Relaxed structures from a DFT study of P on Pt's site at the 1/2⟨110⟩ 60° dislocation in Pt (Fm-3m)

They can include metastable forms and reference structures, such as a clean host or a free molecule. Learned potentials proposed many of the starting structures, and made any amorphous part.

The host after the guest has left (Pt630), relaxed in PBEsol with the first 417 atoms held:
630
Lattice="42.2779 0 -0.6929 1.1936 27.1104 0.6847 0 0 8.3149" pbc="T T T"
Pt 19.886 1.14 -0.294
Pt 40.86 10.074 -0.264
Pt 42.398 12.442 -0.335
Pt 14.929 1.365 -0.198
Pt 28.166 5.28 -0.194
Pt 23.306 5.441 -0.23
Pt 25.012 7.633 -0.173
Pt 39.349 7.726 -0.17
Pt 36.134 9.88 -0.16
Pt 41.211 3.319 -0.053
Pt 37.839 5.403 -0.083
Pt 29.799 7.508 -0.136
Pt 34.577 7.553 -0.115
Pt 31.403 9.778 -0.118
Pt 26.667 9.852 -0.117
Pt 28.278 12.093 -0.078
Pt 23.578 12.271 -0.046
Pt 25.168 14.496 0.01
Pt 20.491 14.74 0.061
Pt 22.11 16.962 0.119
Pt 6.497 8.136 0.16
Pt 19.104 19.406 0.208
Pt 20.867 21.591 0.25
Pt 3.283 10.302 0.276
Pt 22.611 23.738 0.27
Pt 1.832 7.935 0.397
Pt 19.376 26.111 0.375
Pt 3.902 3.552 0.641
Pt 0.425 5.613 0.55
Pt 2.385 1.282 0.67
Pt 5.384 5.79 0.67
Pt 7.409 1.505 0.841
Pt 22.359 1.022 1.047
Pt 17.409 1.259 1.143
Pt 24.053 3.176 1.091
Pt 40.049 12.33 1.115
Pt 12.444 1.446 1.191
Pt 19.124 3.394 1.151
Pt 9.064 3.68 1.159
Pt 25.738 5.352 1.16
Pt 20.866 5.542 1.173
Pt 15.929 5.752 1.247
Pt 27.405 7.556 1.227
Pt 22.625 7.728 1.214
Pt 41.734 7.829 1.162
Pt 38.498 9.97 1.181
Pt 14.135 3.605 1.255
Pt 40.266 5.507 1.277
Pt 10.762 5.854 1.346
Pt 32.19 7.507 1.269
Pt 36.963 7.631 1.253
Pt 17.899 7.949 1.26
Pt 13.284 8.148 1.343
Pt 29.034 9.793 1.27
Pt 33.769 9.811 1.255
Pt 24.306 9.941 1.27
Pt 19.616 10.17 1.302
Pt 25.925 12.167 1.324
Pt 42.171 1.156 1.377
Pt 8.763 8.133 1.436
Pt 14.958 10.408 1.369
Pt 21.236 12.392 1.36
Pt 16.558 12.638 1.411
Pt 22.828 14.614 1.423
Pt 2.049 26.11 1.411
Pt 7.009 26.345 1.436
Pt 10.299 10.499 1.458
Pt 11.866 12.784 1.473
Pt 18.149 14.861 1.467
Pt 13.451 15.044 1.499
Pt 8.742 15.061 1.545
Pt 19.773 17.083 1.526
Pt 15.062 17.283 1.539
Pt 10.327 17.362 1.539
Pt 7.154 19.589 1.536
Pt 3.893 21.74 1.505
Pt 8.726 21.892 1.52
Pt 5.439 24.047 1.453
Pt 5.625 10.413 1.583
Pt 7.17 12.741 1.56
Pt 4.032 14.919 1.631
Pt 5.595 17.263 1.58
Pt 21.477 19.298 1.577
Pt 16.719 19.502 1.596
Pt 11.931 19.631 1.558
Pt 13.566 21.857 1.617
Pt 10.327 24.161 1.561
Pt 4.186 8.041 1.68
Pt 0.937 10.184 1.742
Pt 2.468 12.557 1.679
Pt 18.426 21.693 1.653
Pt 20.14 23.853 1.695
Pt 15.229 24.049 1.711
Pt 21.849 25.993 1.715
Pt 11.971 26.372 1.709
Pt 16.908 26.219 1.792
Pt 2.878 5.714 1.933
Pt 1.406 3.435 2.005
Pt 4.893 1.414 2.082
Pt 6.46 3.672 2.175
Pt 42.398 12.442 2.437
Pt 19.886 1.14 2.478
Pt 9.943 1.492 2.474
Pt 21.594 3.28 2.498
Pt 23.306 5.441 2.541
Pt 40.859 10.074 2.507
Pt 14.929 1.365 2.573
Pt 16.637 3.508 2.587
Pt 28.166 5.28 2.577
Pt 18.411 5.65 2.59
Pt 8.079 5.824 2.644
Pt 29.799 7.508 2.636
Pt 25.012 7.633 2.599
Pt 39.349 7.726 2.602
Pt 20.252 7.835 2.617
Pt 36.134 9.88 2.612
Pt 41.211 3.319 2.719
Pt 11.615 3.668 2.662
Pt 37.839 5.403 2.688
Pt 13.394 5.828 2.683
Pt 34.577 7.553 2.657
Pt 15.576 8.061 2.684
Pt 31.403 9.778 2.654
Pt 26.667 9.852 2.654
Pt 21.955 10.049 2.667
Pt 17.285 10.295 2.717
Pt 28.278 12.093 2.694
Pt 23.578 12.271 2.726
Pt 11.017 8.177 2.773
Pt 12.629 10.482 2.798
Pt 18.898 12.518 2.77
Pt 14.214 12.732 2.826
Pt 25.168 14.496 2.782
Pt 20.491 14.74 2.833
Pt 2.986 23.939 2.84
Pt 4.534 26.236 2.789
Pt 6.497 8.136 2.932
Pt 7.97 10.47 2.898
Pt 9.519 12.784 2.899
Pt 15.803 14.967 2.87
Pt 11.096 15.078 2.904
Pt 22.11 16.962 2.891
Pt 17.423 17.193 2.923
Pt 7.96 17.331 2.938
Pt 12.695 17.344 2.923
Pt 4.767 19.512 2.939
Pt 9.541 19.634 2.925
Pt 6.312 21.83 2.886
Pt 11.142 21.902 2.95
Pt 7.883 24.131 2.87
Pt 9.486 26.403 2.935
Pt 3.283 10.302 3.048
Pt 4.817 12.664 3.001
Pt 6.387 15.004 2.968
Pt 3.231 17.173 3.01
Pt 19.104 19.406 2.98
Pt 14.325 19.58 2.967
Pt 20.867 21.591 3.021
Pt 15.994 21.783 3.035
Pt 22.611 23.738 3.042
Pt 12.779 24.121 3.044
Pt 1.679 14.814 3.077
Pt 17.681 23.958 3.103
Pt 19.376 26.111 3.147
Pt 1.832 7.935 3.169
Pt 14.443 26.308 3.173
Pt 0.425 5.613 3.322
Pt 2.385 1.282 3.441
Pt 3.902 3.552 3.412
Pt 5.385 5.79 3.442
Pt 7.409 1.505 3.613
Pt 22.359 1.022 3.818
Pt 17.409 1.259 3.915
Pt 24.053 3.176 3.863
Pt 19.124 3.394 3.923
Pt 9.064 3.68 3.931
Pt 25.738 5.352 3.931
Pt 20.866 5.543 3.944
Pt 41.734 7.829 3.933
Pt 40.049 12.33 3.886
Pt 12.444 1.446 3.963
Pt 14.135 3.605 4.027
Pt 40.266 5.507 4.048
Pt 15.929 5.752 4.018
Pt 32.19 7.507 4.04
Pt 27.405 7.556 3.998
Pt 36.963 7.631 4.025
Pt 22.625 7.728 3.986
Pt 17.9 7.949 4.032
Pt 29.034 9.793 4.042
Pt 33.769 9.811 4.026
Pt 24.306 9.941 4.042
Pt 38.498 9.97 3.953
Pt 42.171 1.156 4.149
Pt 10.763 5.854 4.118
Pt 13.284 8.148 4.114
Pt 19.616 10.17 4.074
Pt 14.958 10.408 4.14
Pt 25.925 12.167 4.095
Pt 21.236 12.392 4.132
Pt 8.763 8.133 4.208
Pt 10.299 10.499 4.23
Pt 16.558 12.638 4.183
Pt 11.866 12.784 4.245
Pt 22.828 14.614 4.195
Pt 18.149 14.861 4.239
Pt 5.439 24.047 4.225
Pt 2.049 26.11 4.182
Pt 7.009 26.345 4.208
Pt 7.17 12.741 4.331
Pt 13.451 15.044 4.271
Pt 8.742 15.061 4.316
Pt 19.773 17.083 4.298
Pt 15.062 17.283 4.311
Pt 10.327 17.362 4.311
Pt 21.477 19.298 4.349
Pt 7.153 19.589 4.308
Pt 11.931 19.631 4.33
Pt 3.893 21.74 4.277
Pt 8.726 21.892 4.292
Pt 10.327 24.161 4.332
Pt 5.625 10.413 4.355
Pt 2.468 12.557 4.45
Pt 4.032 14.919 4.403
Pt 5.595 17.263 4.352
Pt 16.719 19.502 4.367
Pt 18.426 21.693 4.425
Pt 13.566 21.857 4.389
Pt 4.186 8.041 4.452
Pt 0.937 10.184 4.514
Pt 20.14 23.853 4.467
Pt 15.229 24.049 4.482
Pt 21.849 25.992 4.487
Pt 11.971 26.372 4.48
Pt 16.908 26.219 4.564
Pt 2.878 5.714 4.705
Pt 1.406 3.435 4.777
Pt 4.894 1.414 4.854
Pt 6.46 3.672 4.947
Pt 19.886 1.14 5.25
Pt 9.943 1.492 5.246
Pt 42.398 12.442 5.208
Pt 14.929 1.365 5.345
Pt 21.594 3.28 5.27
Pt 28.166 5.28 5.349
Pt 23.306 5.441 5.313
Pt 40.859 10.074 5.279
Pt 16.638 3.508 5.359
Pt 11.615 3.668 5.433
Pt 18.412 5.65 5.362
Pt 8.079 5.824 5.416
Pt 29.799 7.508 5.408
Pt 25.012 7.633 5.37
Pt 34.577 7.553 5.428
Pt 39.349 7.726 5.373
Pt 20.252 7.835 5.389
Pt 31.403 9.778 5.425
Pt 26.667 9.852 5.426
Pt 36.134 9.88 5.384
Pt 21.955 10.049 5.439
Pt 41.211 3.319 5.491
Pt 37.839 5.403 5.46
Pt 13.394 5.828 5.455
Pt 15.576 8.061 5.456
Pt 11.017 8.177 5.545
Pt 17.285 10.295 5.489
Pt 28.278 12.093 5.466
Pt 23.578 12.271 5.498
Pt 18.898 12.518 5.542
Pt 12.629 10.482 5.569
Pt 14.214 12.732 5.597
Pt 25.168 14.495 5.554
Pt 20.491 14.74 5.604
Pt 15.803 14.967 5.641
Pt 2.986 23.939 5.612
Pt 7.883 24.131 5.642
Pt 4.534 26.236 5.56
Pt 6.497 8.136 5.703
Pt 7.97 10.47 5.67
Pt 9.519 12.784 5.67
Pt 6.387 15.004 5.739
Pt 11.096 15.078 5.675
Pt 22.11 16.962 5.663
Pt 17.423 17.193 5.695
Pt 7.96 17.331 5.71
Pt 12.695 17.344 5.695
Pt 4.767 19.512 5.711
Pt 9.541 19.634 5.697
Pt 14.325 19.58 5.739
Pt 6.312 21.83 5.658
Pt 11.142 21.902 5.722
Pt 9.486 26.403 5.706
Pt 3.283 10.302 5.819
Pt 4.817 12.664 5.772
Pt 1.679 14.814 5.848
Pt 3.231 17.173 5.782
Pt 19.104 19.406 5.751
Pt 20.867 21.591 5.793
Pt 15.994 21.783 5.807
Pt 22.61 23.738 5.813
Pt 12.779 24.121 5.815
Pt 1.832 7.935 5.94
Pt 17.68 23.958 5.875
Pt 19.376 26.111 5.919
Pt 14.443 26.308 5.944
Pt 0.425 5.613 6.093
Pt 2.385 1.282 6.213
Pt 3.902 3.552 6.184
Pt 5.385 5.79 6.213
Pt 7.409 1.505 6.384
Pt 22.359 1.022 6.59
Pt 24.053 3.176 6.634
Pt 17.409 1.259 6.687
Pt 12.444 1.446 6.735
Pt 19.124 3.394 6.695
Pt 9.064 3.68 6.702
Pt 25.738 5.352 6.703
Pt 20.866 5.543 6.716
Pt 41.734 7.829 6.705
Pt 38.498 9.97 6.725
Pt 40.049 12.33 6.658
Pt 14.135 3.605 6.798
Pt 40.266 5.507 6.82
Pt 15.929 5.752 6.79
Pt 32.19 7.507 6.812
Pt 27.405 7.556 6.77
Pt 36.963 7.631 6.797
Pt 22.625 7.728 6.758
Pt 17.9 7.949 6.803
Pt 29.034 9.793 6.814
Pt 33.769 9.811 6.798
Pt 24.306 9.941 6.814
Pt 19.616 10.17 6.846
Pt 42.171 1.156 6.921
Pt 10.762 5.854 6.889
Pt 13.284 8.148 6.886
Pt 14.958 10.408 6.912
Pt 25.925 12.167 6.867
Pt 21.236 12.392 6.904
Pt 8.763 8.133 6.98
Pt 10.299 10.499 7.002
Pt 16.558 12.638 6.954
Pt 11.866 12.784 7.017
Pt 22.828 14.614 6.966
Pt 18.149 14.861 7.011
Pt 13.451 15.044 7.042
Pt 3.893 21.74 7.048
Pt 5.439 24.047 6.996
Pt 2.049 26.11 6.954
Pt 7.009 26.345 6.979
Pt 5.625 10.413 7.126
Pt 7.17 12.741 7.103
Pt 8.742 15.061 7.088
Pt 19.773 17.083 7.07
Pt 5.595 17.263 7.123
Pt 15.062 17.283 7.083
Pt 10.327 17.362 7.083
Pt 21.477 19.298 7.12
Pt 16.719 19.502 7.139
Pt 7.153 19.589 7.08
Pt 11.931 19.631 7.101
Pt 8.726 21.892 7.063
Pt 10.327 24.161 7.104
Pt 4.186 8.041 7.224
Pt 2.468 12.557 7.222
Pt 4.032 14.919 7.174
Pt 18.426 21.693 7.196
Pt 13.566 21.857 7.16
Pt 20.14 23.853 7.239
Pt 0.937 10.184 7.286
Pt 15.229 24.049 7.254
Pt 21.849 25.992 7.259
Pt 16.908 26.219 7.336
Pt 11.971 26.372 7.252
Pt 1.406 3.435 7.549
Pt 2.878 5.714 7.477
Pt 4.893 1.414 7.625
Pt 6.46 3.672 7.718
Pt 9.943 1.492 8.018
Pt 21.594 3.28 8.042
Pt 16.637 3.508 8.131
Pt 18.411 5.65 8.134
Pt 11.615 3.668 8.205
Pt 8.079 5.824 8.187
Pt 13.393 5.828 8.227
Pt 20.252 7.835 8.16
Pt 15.576 8.061 8.227
Pt 21.955 10.049 8.211
Pt 11.017 8.177 8.317
Pt 17.285 10.295 8.261
Pt 12.629 10.482 8.341
Pt 18.898 12.518 8.314
Pt 4.533 26.236 8.332
Pt 7.97 10.47 8.442
Pt 14.214 12.732 8.369
Pt 9.519 12.784 8.442
Pt 15.803 14.967 8.413
Pt 11.096 15.078 8.447
Pt 6.312 21.83 8.429
Pt 2.986 23.939 8.384
Pt 7.883 24.131 8.414
Pt 4.817 12.664 8.544
Pt 6.387 15.004 8.511
Pt 17.423 17.193 8.467
Pt 7.96 17.331 8.482
Pt 12.695 17.344 8.467
Pt 4.767 19.512 8.483
Pt 9.541 19.634 8.468
Pt 14.325 19.58 8.511
Pt 11.142 21.902 8.493
Pt 9.485 26.403 8.478
Pt 1.679 14.814 8.62
Pt 3.231 17.173 8.554
Pt 15.994 21.783 8.578
Pt 17.68 23.958 8.647
Pt 12.779 24.121 8.587
Pt 14.443 26.308 8.716
Pt 24.826 0.916 -0.37
Pt 29.762 0.766 -0.284
Pt 26.504 3.087 -0.287
Pt 39.26 14.587 -0.26
Pt 37.696 12.225 -0.211
Pt 31.406 2.979 -0.137
Pt 33.006 5.25 -0.097
Pt 32.986 12.08 -0.124
Pt 29.861 14.354 -0.053
Pt 34.557 14.402 -0.14
Pt 34.724 0.797 -0.013
Pt 39.684 1.033 0.012
Pt 36.293 3.095 -0.03
Pt 31.428 16.641 -0.039
Pt 32.962 19.007 -0.018
Pt 26.768 16.727 0.052
Pt 28.44 18.988 0.077
Pt 30.976 21.285 0.074
Pt 23.828 19.184 0.161
Pt 25.807 21.383 0.174
Pt 27.601 23.531 0.166
Pt 29.291 25.692 0.232
Pt 32.671 23.461 0.265
Pt 24.325 25.875 0.278
Pt 34.325 25.637 0.583
Pt 36.348 21.351 0.755
Pt 37.831 23.591 0.782
Pt 42.799 23.824 0.782
Pt 39.347 25.861 0.753
Pt 41.306 21.53 0.871
Pt 27.291 0.828 1.023
Pt 39.897 19.208 1.022
Pt 41.607 14.702 1.061
Pt 38.444 16.842 1.142
Pt 28.954 3.017 1.152
Pt 30.59 5.237 1.245
Pt 35.341 12.139 1.224
Pt 36.91 14.479 1.19
Pt 32.248 0.738 1.261
Pt 33.85 3.011 1.324
Pt 35.419 5.312 1.308
Pt 30.632 12.061 1.289
Pt 32.209 14.357 1.292
Pt 33.757 16.672 1.292
Pt 35.229 19.006 1.257
Pt 37.2 0.907 1.406
Pt 38.747 3.204 1.354
Pt 27.513 14.403 1.366
Pt 29.097 16.655 1.394
Pt 30.707 18.963 1.417
Pt 24.441 16.838 1.475
Pt 26.15 19.073 1.508
Pt 28.344 21.309 1.509
Pt 30.12 23.471 1.532
Pt 2.38 19.418 1.59
Pt 33.656 21.317 1.552
Pt 23.323 21.484 1.603
Pt 25.098 23.626 1.605
Pt 26.805 25.77 1.62
Pt 0.869 17.07 1.684
Pt 31.791 25.648 1.722
Pt 35.274 23.47 2.021
Pt 36.84 25.729 2.112
Pt 41.839 25.987 2.124
Pt 40.326 23.708 2.189
Pt 42.273 19.314 2.337
Pt 38.853 21.428 2.26
Pt 24.826 0.916 2.402
Pt 40.791 16.96 2.448
Pt 29.763 0.766 2.487
Pt 26.504 3.087 2.484
Pt 39.26 14.587 2.512
Pt 37.541 19.101 2.508
Pt 31.406 2.979 2.634
Pt 32.986 12.081 2.647
Pt 37.696 12.225 2.56
Pt 34.557 14.402 2.631
Pt 36.102 16.73 2.607
Pt 36.294 3.096 2.741
Pt 33.006 5.25 2.674
Pt 29.861 14.354 2.718
Pt 31.428 16.641 2.732
Pt 34.725 0.797 2.759
Pt 39.684 1.033 2.784
Pt 26.768 16.727 2.823
Pt 28.44 18.988 2.849
Pt 32.962 19.008 2.754
Pt 30.978 21.285 2.845
Pt 23.828 19.183 2.933
Pt 25.807 21.383 2.945
Pt 1.465 21.637 2.916
Pt 27.601 23.531 2.938
Pt 32.672 23.462 3.037
Pt 29.291 25.692 3.003
Pt 24.326 25.875 3.05
Pt 34.326 25.637 3.355
Pt 36.348 21.351 3.526
Pt 39.348 25.861 3.525
Pt 41.306 21.53 3.643
Pt 37.831 23.591 3.553
Pt 42.8 23.824 3.553
Pt 27.291 0.829 3.794
Pt 41.607 14.702 3.833
Pt 39.897 19.208 3.793
Pt 28.954 3.017 3.923
Pt 38.444 16.842 3.914
Pt 32.249 0.738 4.033
Pt 30.59 5.237 4.016
Pt 35.341 12.139 3.996
Pt 36.91 14.479 3.961
Pt 35.229 19.006 4.029
Pt 33.85 3.011 4.096
Pt 38.747 3.204 4.125
Pt 35.42 5.312 4.08
Pt 30.632 12.061 4.06
Pt 27.513 14.403 4.138
Pt 32.209 14.357 4.064
Pt 33.757 16.672 4.063
Pt 37.2 0.907 4.177
Pt 29.097 16.655 4.165
Pt 24.441 16.838 4.247
Pt 30.707 18.963 4.189
Pt 26.15 19.072 4.279
Pt 28.345 21.309 4.28
Pt 33.657 21.317 4.324
Pt 30.121 23.471 4.303
Pt 2.38 19.417 4.362
Pt 23.323 21.483 4.374
Pt 25.098 23.626 4.377
Pt 26.806 25.77 4.392
Pt 0.869 17.07 4.455
Pt 31.792 25.648 4.494
Pt 35.275 23.47 4.792
Pt 36.84 25.729 4.884
Pt 41.84 25.987 4.895
Pt 38.854 21.428 5.032
Pt 40.326 23.708 4.96
Pt 42.273 19.314 5.108
Pt 24.826 0.916 5.173
Pt 40.791 16.96 5.219
Pt 29.763 0.767 5.259
Pt 26.504 3.087 5.256
Pt 37.696 12.225 5.332
Pt 39.26 14.587 5.283
Pt 37.541 19.102 5.28
Pt 31.406 2.979 5.406
Pt 33.006 5.25 5.446
Pt 32.986 12.08 5.419
Pt 34.557 14.402 5.403
Pt 36.102 16.73 5.378
Pt 34.725 0.797 5.53
Pt 36.294 3.096 5.513
Pt 29.861 14.354 5.49
Pt 31.428 16.641 5.504
Pt 32.962 19.008 5.525
Pt 39.684 1.033 5.555
Pt 26.768 16.726 5.595
Pt 28.44 18.988 5.62
Pt 30.978 21.285 5.617
Pt 23.828 19.183 5.704
Pt 25.807 21.383 5.717
Pt 1.465 21.637 5.688
Pt 27.601 23.531 5.709
Pt 32.672 23.462 5.809
Pt 29.291 25.692 5.775
Pt 24.325 25.875 5.821
Pt 34.326 25.637 6.126
Pt 36.349 21.35 6.298
Pt 37.831 23.591 6.325
Pt 42.8 23.824 6.325
Pt 39.348 25.861 6.296
Pt 41.306 21.53 6.415
Pt 27.291 0.828 6.566
Pt 41.607 14.702 6.604
Pt 39.897 19.208 6.565
Pt 28.954 3.017 6.695
Pt 36.91 14.48 6.733
Pt 38.444 16.842 6.685
Pt 32.248 0.738 6.804
Pt 30.59 5.237 6.788
Pt 30.632 12.061 6.832
Pt 35.341 12.139 6.767
Pt 32.209 14.356 6.836
Pt 33.757 16.672 6.835
Pt 35.229 19.006 6.801
Pt 37.2 0.907 6.949
Pt 33.85 3.011 6.868
Pt 38.747 3.204 6.897
Pt 35.42 5.312 6.851
Pt 27.513 14.403 6.91
Pt 29.097 16.655 6.937
Pt 24.441 16.838 7.018
Pt 30.707 18.963 6.961
Pt 26.15 19.072 7.051
Pt 2.38 19.417 7.133
Pt 28.345 21.309 7.052
Pt 33.656 21.317 7.095
Pt 23.323 21.484 7.146
Pt 30.121 23.471 7.075
Pt 25.098 23.626 7.148
Pt 0.869 17.07 7.227
Pt 26.805 25.77 7.163
Pt 31.792 25.648 7.265
Pt 35.274 23.47 7.564
Pt 40.326 23.708 7.732
Pt 36.84 25.729 7.655
Pt 41.84 25.987 7.667
Pt 38.854 21.428 7.803
Pt 42.273 19.314 7.88
Pt 40.791 16.96 7.991
Pt 36.102 16.73 8.15
Pt 37.541 19.102 8.052
Pt 1.465 21.637 8.459

The defect in the perfect supercell (PPt242), relaxed in PBEsol with the first 36 atoms held:
243
Lattice="21.6026 0 1.3858 12.0015 20.3671 1.3858 0 0 8.3149" pbc="T T T"
Pt 7.201 6.789 1.386
Pt 8.801 9.052 1.386
Pt 8.001 4.526 2.772
Pt 9.601 6.789 2.772
Pt 6.401 9.052 2.772
Pt 11.201 9.052 2.772
Pt 25.603 9.052 2.772
Pt 17.602 11.315 2.772
Pt 22.403 11.315 2.772
Pt 19.202 13.578 2.772
Pt 7.201 6.789 4.157
Pt 8.801 9.052 4.157
Pt 20.002 11.315 4.157
Pt 21.603 13.578 4.157
Pt 8.001 4.526 5.543
Pt 9.601 6.789 5.543
Pt 6.401 9.052 5.543
Pt 11.201 9.052 5.543
Pt 25.603 9.052 5.543
Pt 17.602 11.315 5.543
Pt 22.403 11.315 5.543
Pt 19.202 13.578 5.543
Pt 7.201 6.789 6.929
Pt 8.801 9.052 6.929
Pt 20.002 11.315 6.929
Pt 21.603 13.578 6.929
Pt 8.001 4.526 8.315
Pt 9.601 6.789 8.315
Pt 6.401 9.052 8.315
Pt 11.201 9.052 8.315
Pt 25.603 9.052 8.315
Pt 17.602 11.315 8.315
Pt 22.403 11.315 8.315
Pt 19.202 13.578 8.315
Pt 20.002 11.315 9.701
Pt 21.603 13.578 9.701
Pt 18.443 2.201 1.334
Pt 2.39 -0.001 1.371
Pt 7.203 0.001 1.388
Pt 12.003 0.002 1.389
Pt 3.998 2.259 1.381
Pt 8.803 2.265 1.387
Pt 13.609 2.262 1.386
Pt 5.601 4.524 1.385
Pt 10.403 4.527 1.386
Pt 15.208 4.523 1.379
Pt 12.002 6.788 1.384
Pt 16.805 6.782 1.38
Pt 13.601 9.052 1.387
Pt 10.401 11.316 1.387
Pt 15.204 11.313 1.388
Pt 12.003 13.578 1.388
Pt 13.601 15.845 1.385
Pt 4.811 0 2.765
Pt 9.601 0 2.776
Pt 14.39 0 2.784
Pt 1.602 2.262 2.762
Pt 6.404 2.265 2.772
Pt 11.203 2.264 2.772
Pt 16.016 2.255 2.766
Pt 20.808 2.268 2.762
Pt 3.201 4.525 2.768
Pt 12.805 4.524 2.769
Pt 17.608 4.513 2.756
Pt 22.406 4.528 2.764
Pt 4.801 6.789 2.771
Pt 14.403 6.787 2.766
Pt 19.201 6.783 2.766
Pt 24.003 6.79 2.769
Pt 20.802 9.05 2.77
Pt 16.003 9.05 2.772
Pt 8.001 11.316 2.773
Pt 12.802 11.312 2.775
Pt 27.204 11.315 2.773
Pt 9.605 13.576 2.776
Pt 14.404 13.577 2.77
Pt 24.004 13.579 2.773
Pt 28.805 13.581 2.773
Pt 11.207 15.831 2.779
Pt 16.002 15.842 2.768
Pt 20.805 15.841 2.772
Pt 25.607 15.842 2.774
Pt 30.407 15.844 2.776
Pt 12.794 18.112 2.765
Pt 17.605 18.104 2.767
Pt 22.405 18.104 2.775
Pt 27.207 18.105 2.777
Pt 31.999 18.11 2.773
Pt 28.807 20.358 2.779
Pt 2.424 0.001 4.138
Pt 15.206 4.523 4.146
Pt 20.003 4.526 4.148
Pt 15.202 18.105 4.147
Pt 7.202 0 4.16
Pt 11.982 0 4.165
Pt 16.795 0.001 4.192
Pt 4.003 2.264 4.154
Pt 8.802 2.264 4.16
Pt 13.601 2.262 4.156
Pt 18.404 2.266 4.162
Pt 5.6 4.526 4.157
Pt 10.403 4.526 4.157
Pt 12.002 6.787 4.156
Pt 16.8 6.797 4.151
Pt 21.602 6.788 4.154
Pt 13.603 9.048 4.158
Pt 18.404 9.054 4.156
Pt 23.202 9.052 4.157
Pt 10.4 11.311 4.16
Pt 15.203 11.315 4.158
Pt 24.803 11.315 4.158
Pt 12.009 13.559 4.162
Pt 16.802 13.579 4.157
Pt 26.404 13.578 4.159
Pt 13.604 15.84 4.154
Pt 18.402 15.841 4.155
Pt 23.206 15.841 4.16
Pt 28.002 15.837 4.164
Pt 20.003 18.103 4.158
Pt 24.801 18.106 4.163
Pt 29.592 18.082 4.185
Pt 12.007 20.365 4.165
Pt 31.199 20.352 4.25
Pt 4.803 0.001 5.543
Pt 9.594 -0.001 5.55
Pt 14.381 0.003 5.544
Pt 1.595 2.26 5.532
Pt 6.401 2.263 5.544
Pt 11.199 2.264 5.546
Pt 16.002 2.268 5.544
Pt 20.799 2.254 5.535
Pt 3.2 4.525 5.54
Pt 12.804 4.526 5.54
Pt 17.598 4.547 5.523
Pt 22.402 4.524 5.537
Pt 4.802 6.789 5.542
Pt 14.403 6.789 5.539
Pt 19.204 6.791 5.539
Pt 24.003 6.789 5.542
Pt 16.002 9.054 5.544
Pt 20.802 9.052 5.542
Pt 8 11.317 5.546
Pt 12.804 11.308 5.548
Pt 27.203 11.316 5.544
Pt 9.601 13.576 5.549
Pt 14.404 13.576 5.544
Pt 24.005 13.579 5.545
Pt 28.805 13.578 5.547
Pt 11.213 15.819 5.541
Pt 16.002 15.842 5.539
Pt 20.804 15.839 5.543
Pt 25.605 15.842 5.548
Pt 12.809 18.104 5.545
Pt 17.603 18.104 5.539
Pt 22.4 18.101 5.547
Pt 19.21 0.007 5.635
Pt 30.409 15.835 5.553
Pt 27.199 18.106 5.554
Pt 32.011 18.092 5.575
Pt 2.388 0.001 6.919
Pt 7.201 0 6.932
Pt 11.997 0.002 6.937
Pt 16.821 0.021 6.94
Pt 21.598 0.002 6.922
Pt 3.995 2.261 6.926
Pt 8.8 2.264 6.932
Pt 13.6 2.266 6.929
Pt 18.407 2.259 6.919
Pt 5.6 4.525 6.928
Pt 10.403 4.527 6.929
Pt 15.205 4.53 6.921
Pt 20.003 4.519 6.918
Pt 12.002 6.789 6.927
Pt 16.804 6.791 6.928
Pt 21.602 6.789 6.925
Pt 13.601 9.051 6.931
Pt 18.403 9.052 6.928
Pt 23.203 9.054 6.928
Pt 10.401 11.315 6.932
Pt 15.204 11.314 6.931
Pt 24.804 11.317 6.929
Pt 12.004 13.573 6.934
Pt 16.802 13.579 6.929
Pt 26.406 13.581 6.932
Pt 13.605 15.84 6.927
Pt 18.403 15.841 6.928
Pt 23.206 15.842 6.932
Pt 28.01 15.849 6.936
Pt 15.207 18.107 6.922
Pt 20.002 18.101 6.931
Pt 24.803 18.105 6.936
Pt 29.617 18.119 6.944
Pt 4.796 -0.001 8.31
Pt 9.601 0.001 8.321
Pt 14.408 0.005 8.318
Pt 1.588 2.258 8.302
Pt 6.399 2.262 8.315
Pt 11.203 2.264 8.318
Pt 16.01 2.266 8.307
Pt 20.801 2.256 8.28
Pt 3.202 4.523 8.313
Pt 12.806 4.526 8.313
Pt 17.609 4.513 8.305
Pt 22.413 4.539 8.309
Pt 4.802 6.789 8.315
Pt 14.403 6.789 8.312
Pt 19.203 6.782 8.311
Pt 24.006 6.794 8.314
Pt 16.002 9.051 8.316
Pt 20.802 9.051 8.314
Pt 8.001 11.318 8.316
Pt 12.803 11.314 8.319
Pt 27.203 11.315 8.316
Pt 9.602 13.584 8.318
Pt 14.403 13.578 8.316
Pt 24.004 13.58 8.316
Pt 28.805 13.586 8.319
Pt 11.207 15.848 8.316
Pt 16.002 15.843 8.313
Pt 20.805 15.84 8.315
Pt 25.612 15.846 8.32
Pt 30.412 15.858 8.322
Pt 12.805 18.113 8.309
Pt 17.604 18.104 8.312
Pt 22.404 18.104 8.319
Pt 27.22 18.118 8.323
Pt 32.022 18.124 8.322
Pt 21.537 0.017 9.653
Pt 20.004 4.51 9.687
Pt 21.6 6.789 9.699
Pt 18.402 9.049 9.699
Pt 23.203 9.055 9.7
Pt 24.804 11.316 9.701
Pt 16.802 13.579 9.7
Pt 26.403 13.576 9.702
Pt 18.403 15.841 9.699
Pt 23.208 15.842 9.703
Pt 28.01 15.848 9.707
Pt 15.201 18.107 9.694
Pt 20.005 18.103 9.701
Pt 24.81 18.107 9.705
Pt 29.639 18.15 9.699
P 31.074 20.211 10.242
